Computed values

Sb2 V3 (space group C2/m); r2SCAN meta-GGA; formation enthalpy -0.24 eV atom⁻¹
V6AuSb (space group Pm-3); r2SCAN meta-GGA; formation enthalpy -0.18 eV atom⁻¹
At2 Ge1 (space group R-3m); r²SCAN+rVV10; formation enthalpy -0.17 eV atom⁻¹
Mg2 N1 Sb1 (space group P6₃/mmc); r2SCAN meta-GGA; formation enthalpy -0.67 eV atom⁻¹
Al1 Cs1 O8 S2 (space group P-3m1); r2SCAN meta-GGA; formation enthalpy -2.03 eV atom⁻¹
Ni3 Pt1 (space group P4/mmm); r2SCAN meta-GGA; formation enthalpy -0.02 eV atom⁻¹
Na2TlAlF6 (space group R3); r2SCAN meta-GGA; formation enthalpy -3.13 eV atom⁻¹
Ho1 Li4 S8 Tm3 (space group R-3m); r2SCAN meta-GGA; formation enthalpy -2.14 eV atom⁻¹